DFT results

compound	space group	theory	energy relative to the Cc structure [meV/atom]
CO2	P42/mnm	RPA@r²SCAN	1073
Cu<sub>2</sub>GeTe<sub>3</sub>	No. 44	PET-OMAD-S (machine-learned potential)	-3.12